DFT results

With harmonic transition-state theory on optB88-vdW//rev-vdW-DF2, we obtain for the reaction SiH3I* → SiH2I* + H* on Si-terminated CoSi2(111) (remark: the same calculation in rev-vdW-DF2 missed its lab check on barriers; the saddle is mainly another motion than the bond's breaking) a log10 of the forward rate coefficient in s⁻¹ at 200 °C of 8.7, a log10 of the forward rate coefficient in s⁻¹ at 300 °C of 9.4, a log10 of the forward rate coefficient in s⁻¹ at 400 °C of 9.8, a log10 of the reverse reaction rate per site in s⁻¹ at unit coverages and 300 °C of 1.9 and a log10 γ at 300 °C, γ = reaction probability per gas-surface collision of -2.5. With harmonic transition-state theory on r²SCAN+rVV10//rev-vdW-DF2, we obtain for CHCC_ads → CCC_ads + H_ads on aluminum-terminated theta-phase CuAl<sub>2</sub>(001) (remark: the same calculation in rev-vdW-DF2 missed its lab check on barriers; the surface itself rearranges) a log10 of the forward rate coefficient in s⁻¹ at 200 °C of -6.6, a log10 of the forward rate coefficient in s⁻¹ at 300 °C of -3.1, a log10 of the forward rate coefficient in s⁻¹ at 400 °C of -0.6 and a log10 of the reverse reaction rate per site in s⁻¹ at unit coverages and 300 °C of 5.2. With harmonic transition-state theory on rev-vdW-DF2, we obtain for Al–F bond cleavage in adsorbed AlF on Ru(0001), leaving Al* and F* (remark: this method missed its lab check on barriers) a log10 of the forward rate coefficient in s⁻¹ at 200 °C of -6.8, a log10 of the forward rate coefficient in s⁻¹ at 300 °C of -3.5, a log10 of the forward rate coefficient in s⁻¹ at 400 °C of -1.1, a log10 of the reverse reaction rate per site in s⁻¹ at unit coverages and 300 °C of 11.2 and a log10 γ at 300 °C, γ = reaction probability per gas-surface collision of 0.0. Calculations on MoO<sub>2</sub>Cl<sub>2</sub>* + SiH<sub>3</sub>* -> MoO<sub>2</sub>Cl* + SiH<sub>3</sub>Cl* on Si-terminated tetragonal MoSi<sub>2</sub> (112) with harmonic transition-state theory on RPBE//rev-vdW-DF2 (remark: only an estimate, as no saddle converged) yield a log10(k<sub>f</sub>/s⁻¹) at 200 °C, per site at unit coverages of -18.6, a log10(k<sub>f</sub>/s⁻¹) at 300 °C, per site at unit coverages of -13.0 and a log10(k<sub>f</sub>/s⁻¹) at 400 °C, per site at unit coverages of -9.1. With harmonic transition-state theory on RPBE//rev-vdW-DF2, we obtain for the surface reaction CHCHO* + O* ⟶ CHCO* + OH* on the Mo(111) slab a log10(k<sub>f</sub>/s⁻¹) at 200 °C, per site at unit coverages of -2.1, a log10(k<sub>f</sub>/s⁻¹) at 300 °C, per site at unit coverages of 0.5, a log10(k<sub>f</sub>/s⁻¹) at 400 °C, per site at unit coverages of 2.3 and a log10 of the reverse reaction rate per site in s⁻¹ at unit coverages and 300 °C of 1.8. With harmonic transition-state theory on r²SCAN+rVV10//rev-vdW-DF2, we obtain for *CH<sub>3</sub>CH → *CH<sub>3</sub>C + *H on the Ni/Si-terminated NiSi(111) facet (remark: the same calculation in rev-vdW-DF2 missed its lab check on barriers) a log10 of the forward rate coefficient in s⁻¹ at 200 °C of 1.9, a log10 of the forward rate coefficient in s⁻¹ at 300 °C of 3.9, a log10 of the forward rate coefficient in s⁻¹ at 400 °C of 5.4 and a log10 of the reverse reaction rate per site in s⁻¹ at unit coverages and 300 °C of 2.7. With harmonic transition-state theory on optB88-vdW//rev-vdW-DF2, we obtain for the surface reaction ZnF<sub>2</sub>_ads → ZnF_ads + F_ads on single-crystal Rh(111) (remark: the same calculation in rev-vdW-DF2 missed its lab check on barriers) a log10 of the forward rate coefficient in s⁻¹ at 200 °C of 11.2, a log10 of the forward rate coefficient in s⁻¹ at 300 °C of 11.5, a log10 of the forward rate coefficient in s⁻¹ at 400 °C of 11.7, a log10 of the reverse reaction rate per site in s⁻¹ at unit coverages and 300 °C of 11.2 and a log10 γ at 300 °C, γ = reaction probability per gas-surface collision of 0.0. Calculations on Al(CH<sub>3</sub>)<sub>2</sub>* + NiCl<sub>2</sub>* -> Al(CH<sub>3</sub>)<sub>2</sub>Cl* + NiCl* on Al/Ni-terminated NiAl (110) with harmonic transition-state theory on rev-vdW-DF2 (remark: this method missed its lab check on barriers; the saddle is only one stage's, and another may be higher; DFT didn't follow the whole path) yield a log10(k<sub>f</sub>/s⁻¹) at 200 °C, per site at unit coverages of 8.1, a log10(k<sub>f</sub>/s⁻¹) at 300 °C, per site at unit coverages of 8.8, a log10(k<sub>f</sub>/s⁻¹) at 400 °C, per site at unit coverages of 9.2 and a log10 of the reverse reaction rate per site in s⁻¹ at unit coverages and 300 °C of 9.4. Calculations on the reaction C2H5* → CH3* + CH2* on Al-terminated Al3Ta(110) with harmonic transition-state theory on r²SCAN+rVV10//rev-vdW-DF2 (remark: the same calculation in rev-vdW-DF2 missed its lab check on barriers) yield a log10 of the forward rate coefficient in s⁻¹ at 200 °C of -8.3, a log10 of the forward rate coefficient in s⁻¹ at 300 °C of -4.6, a log10 of the forward rate coefficient in s⁻¹ at 400 °C of -1.9 and a log10 of the reverse reaction rate per site in s⁻¹ at unit coverages and 300 °C of -3.9. With harmonic transition-state theory on r²SCAN+rVV10//rev-vdW-DF2, we obtain for the reaction NbH3Cp2* → NbH2Cp2* + H* on Si-terminated NbSi2(10-12) precovered with 4.9 I per nm² (periodic surface cell of 2.05 square nanometres) (remark: the same calculation in rev-vdW-DF2 missed its lab check on clean surfaces' barriers; the surface itself rearranges; the barrier may be far too high, as the path may not begin at the reactant's lowest pose; the layer rearranges into a higher form than its reference, and a lower one may exist; may be too fast, as any rise to the separated fragments isn't counted) a log10 of the forward rate coefficient in s⁻¹ at 200 °C of -10.6, a log10 of the forward rate coefficient in s⁻¹ at 300 °C of -6.7 and a log10 of the forward rate coefficient in s⁻¹ at 400 °C of -4.0. With harmonic transition-state theory on r²SCAN+rVV10//rev-vdW-DF2, we obtain for N–O bond cleavage in adsorbed NO on Ir(111), leaving N* and O* (remark: the same calculation in rev-vdW-DF2 missed its lab check on barriers) a log10 of the forward rate coefficient in s⁻¹ at 200 °C of -0.4, a log10 of the forward rate coefficient in s⁻¹ at 300 °C of 1.9, a log10 of the forward rate coefficient in s⁻¹ at 400 °C of 3.5 and a log10 of the reverse reaction rate per site in s⁻¹ at unit coverages and 300 °C of -8.8. Calculations on the reaction C2* → 2 C* on Ni-terminated δ-Ni2Si(100) (axes b < a < c) with harmonic transition-state theory on RPBE//rev-vdW-DF2 (remark: the surface itself rearranges) yield a log10 of the forward rate coefficient in s⁻¹ at 200 °C of -10.6, a log10 of the forward rate coefficient in s⁻¹ at 300 °C of -6.5, a log10 of the forward rate coefficient in s⁻¹ at 400 °C of -3.5 and a log10 of the reverse reaction rate per site in s⁻¹ at unit coverages and 300 °C of 4.4. With harmonic transition-state theory on r²SCAN+rVV10//rev-vdW-DF2, we obtain for the reaction Ti(NH2)(Cp)* + H* → Ti(NH2)* + CpH* on N/Ti-terminated TiN(100) (remark: the same calculation in rev-vdW-DF2 missed its lab check on barriers; a lower minimum lies just before the saddle; only an estimate, as no saddle converged) a log10(k<sub>f</sub>/s⁻¹) at 200 °C, per site at unit coverages of -14.8, a log10(k<sub>f</sub>/s⁻¹) at 300 °C, per site at unit coverages of -9.9 and a log10(k<sub>f</sub>/s⁻¹) at 400 °C, per site at unit coverages of -6.4. Calculations on the reaction SiFCH3* → CH3* + SiF* on W(110) with harmonic transition-state theory on RPBE//rev-vdW-DF2 yield a log10 of the forward rate coefficient in s⁻¹ at 200 °C of 8.5, a log10 of the forward rate coefficient in s⁻¹ at 300 °C of 9.2, a log10 of the forward rate coefficient in s⁻¹ at 400 °C of 9.7 and a log10 of the reverse reaction rate per site in s⁻¹ at unit coverages and 300 °C of 3.7. Calculations on CH<sub>2</sub>CCH<sub>2</sub>_ads → CH<sub>2</sub>CCH_ads + H_ads on aluminum-terminated RuAl(100) with harmonic transition-state theory on optB88-vdW//rev-vdW-DF2 (remark: the same calculation in rev-vdW-DF2 missed its lab check on barriers) yield a log10 of the forward rate coefficient in s⁻¹ at 200 °C of 0.4, a log10 of the forward rate coefficient in s⁻¹ at 300 °C of 2.6, a log10 of the forward rate coefficient in s⁻¹ at 400 °C of 4.1, a log10 of the reverse reaction rate per site in s⁻¹ at unit coverages and 300 °C of 4.4 and a log10 γ at 300 °C, γ = reaction probability per gas-surface collision of -0.1.